Calculated properties

Compound, Case, Method, Remark, Result
amorphous ternary oxide containing indium and zinc in a mole ratio of 1 to 1, O atom (of those within 4 Å) whose 1s level changes most at an O vacancy (charge +2), r²SCAN with a full core hole, such values missed their lab check; a learned potential made the glass; some sites aren't minima in HSE06; some sites include a lasting rearrangement of the glass, "onset of the O K-edge absorption (where the cross-section reaches 0.25 Mb, with 1 eV broadening, calibrated to ZnO's measured peak, mean over the 8 sites where it's bonded to 3 In and 1 Zn) 531.41 eV; onset of the O K-edge absorption (where the cross-section reaches 0.25 Mb, with 1 eV broadening, calibrated to ZnO's measured peak, mean over the 6 sites where it's bonded to 1 In and 3 Zn) 531.58 eV; centroid of the O K-edge absorption (over 528 to 548 eV, with 1 eV broadening, calibrated to ZnO's measured peak, mean over 32 sites) 538.29 eV; centroid of the O K-edge absorption (over 528 to 548 eV, with 1 eV broadening, calibrated to ZnO's measured peak, lowest of 32 sites) 537.74 eV; centroid of the O K-edge absorption (over 528 to 548 eV, with 1 eV broadening, calibrated to ZnO's measured peak, highest of 32 sites) 538.80 eV; scatter (1σ) of the centroid of the O K-edge absorption (over 32 sites) 0.27 eV"
reaction Rh(acac)(cod)* → Rh(CH3C(O)CHC(CH2)O)(cod)* + H* on Rh(211) precovered with 11.2 B per nm², "1.78 nm² cell, acac: acetylacetonate, cod: 1,5-cyclooctadiene", rev-vdW-DF2, this method missed its lab check on clean surfaces' barriers; the surface itself rearranges, activation barrier from the adsorbed reactant 0.53 eV; energy of the transition state relative to the gas-phase reactant -2.47 eV
HCOOH* → CHOH* + O* on Ir(211) at an hfac precoverage of 1.6 nm⁻², "1.82 nm² cell, hfac: hexafluoroacetylacetonate", optB88-vdW//rev-vdW-DF2, the same calculation in rev-vdW-DF2 missed its lab check on clean surfaces' barriers; the clean surface's cell may differ in width, "energy of the transition state less that on the clean surface, both relative to the gas -0.03 eV"
arsenic vacancy (V_As) in the vicinity of the Al2O3/In0.5Ga0.5As(110) interface, "depth 3.1 Å into In0.5Ga0.5As from interface 1 (top In0.5Ga0.5As(110)/Al2O3 interface), bonded to 2 Ga and 2 In", HSE06, one site in one model; includes a wider rearrangement of the stack; not converged with the cell's size; this method missed its lab check; includes rebonding, vertical level above valence band of In0.5Ga0.5As (charge 0 to -1) 0.76 eV; relaxation energy after the vertical transition (charge 0 to -1) 0.23 eV; mass-weighted displacement ΔQ between the charge states (0/-1) 4.6 amu^½ Å
InF3(01-12), "ligand transfer F* + AlCl(CH3)2 → CH3* + AlFCl(CH3), which hands CH3 to a top In atom (originally bonded to 6 F; already with 2 CH3 in place of as many F), 1.17 nm² cell", HSE06-D3(BJ)//r²SCAN+rVV10, not checked against measurements; other bonds change too, "reaction energy (from the separated reactants to the separated products) -0.15 eV; reaction energy (from the separated reactants to the adsorbed products, before desorption) -2.99 eV; desorption energy of the gaseous product 2.84 eV"
Zn segregant at the Σ11 (332)[1-10] STGB in fcc Cu, 1.20 nm² per solute atom, r²SCAN, this method missed its lab check, segregation energy from a substitutional site in bulk Cu (negative if bound) (most stable site) -0.13 eV
one N atom replacing one O atom in amorphous Ga-Zn oxide (Ga:Zn atomic ratio 5:1), averaged over 4 sites where the replaced O was coordinated by 2 Ga and 1 Zn, HSE06, "a learned potential made the glass; not checked against measurements, and a related check on crystals missed; the RPA puts such levels lower in energy", transition level below conduction band (+1/-1) 1.59 eV
elementary step H2* → 2 H* on the Al-terminated (110) surface of Al3Ta bearing 6.5 preadsorbed I per nm², 1.4 nm² surface supercell, rev-vdW-DF2, "the layer has a lower arrangement that the search missed; the layer rearranges into a higher form than its reference, and a lower one may exist; the saddle is mainly another motion than the bond's breaking", H-H distance in the transition state (breaking bond) 0.79 Å; magnitude of the transition state's imaginary frequency (rigid slab) 309 cm-1; net Bader charge on the adsorbate in the transition state -0.09 e; zero-point correction to the forward barrier 0.03 eV